Simulation summary

O-site H (H_O) in an amorphous InGaZnO4 model cooled at 270 K/ps, charge: -1, H–Zn bonds: 1.70 Å, 1.73 Å, 2.21 Å, H to nearest O: 2.60 Å / r2SCAN (remark: a learned potential made the glass; this method's wavenumbers just missed their lab check) / harmonic ν_max of H 1536 cm⁻¹ / net Bader charge of H -0.47 e